First-principles data

Task: estimate the PET-OMat-S (machine-learned potential) result for WPt2Ni in I-4m2.
Answer: bulk modulus K 260 GPa

Task: estimate the HSEsol+SOC result for ordered CsLi2As0.5Sb0.5 in Pmm2.
Answer: calculated band-gap energy 1.2 eV